BEEF-vdW gives Ga8Sb7P (P3m1) an energy of mixing from GaP and GaSb in the P63mc structure of 24.54 meV/atom.

vdW-DF2 gives ordered GaSb0.25P0.75 (P63mc, no. 186) an energy of mixing from GaP and GaSb in the P63mc structure of 45.30 meV/atom.